DFT results

We ran HSE06 on Yb3Ag2HgGe3 in Imm2 and found that its average DOS within approximately ±0.4 eV of the Fermi level is 0.552 states/eV per atom.
We ran BEEF-vdW on Co4Ir2TaV3 in Amm2, no. 38 and found that its average DOS within approximately ±0.4 eV of the Fermi level is 0.973 states/eV per atom.
When AlC2TiW2 in P6_3/mmc, no. 194 is calculated with TASK, the average DOS within approximately ±0.4 eV of the Fermi level is 0.400 states/eV per atom.
We ran PBEsol on Ba2Ni3P8Pt in P-4m2, no. 115 and found that its average DOS within approximately ±0.4 eV of the Fermi level is 0.360 states/eV per atom.
We ran BEEF-vdW on ScHf5N6 in C2/m (at 4 GPa) and found that its average DOS within approximately ±0.4 eV of the Fermi level is 0.271 states/eV per atom.
We ran rMS-RPBEl on C3GeSi3Sn in P3m1, no. 156 (uniaxial [0001] strain of -2%) and found that its average DOS within approximately ±0.4 eV of the Fermi level is 0.112 states/eV per atom and its axial stress under uniaxial loading (tensile positive) is -6.340 GPa.
We ran r2SCAN+SOC on ordered Cu2Si0.5Ge0.5Te3 in Cm, no. 8 ((100) biaxial strain, ε = -1.6%) and found that its average DOS within approximately ±0.4 eV of the Fermi level is 0.194 states/eV per atom.
When TaPd9Ga2 in I4/mmm (I4/mmm order with 56% unlike pairs) is calculated with HSEsol, the average DOS within approximately ±0.4 eV of the Fermi level is 0.260 states/eV per atom.
We ran r2SCAN on In5Ru6Sn in Cmmm, no. 65 ((001) biaxial strain, ε = -1%) and found that its average DOS within approximately ±0.4 eV of the Fermi level is 0.908 states/eV per atom, its strain-induced change in total energy is 2.804 meV/atom and its mean biaxial stress (tension positive) is -2.673 GPa.
We ran PBEsol on ORbS2V2 in P4/mmm, no. 123 and found that its average DOS within approximately ±0.4 eV of the Fermi level is 0.343 states/eV per atom, its isotropic shear modulus μ (Hill approximation) is 42.25 GPa, its isotropic Young's modulus in the Voigt–Reuss–Hill (VRH) scheme is 104.1 GPa, its Γ-point frequency of the computational cell's topmost phonon branch is 613.0 cm-1, its maximum local spin moment is 1.319 Bohr magnetons and its Hill-averaged Poisson ratio is 0.232.
We ran r2SCAN on CGe6Si6Ta in R3m, no. 160 and found that its average DOS within approximately ±0.4 eV of the Fermi level is 0.214 states/eV per atom.
When RhPdIn2 in P4/mmm (started as P4/mmm (form 1)) is calculated with LAK, the average DOS within approximately ±0.4 eV of the Fermi level is 0.402 states/eV per atom.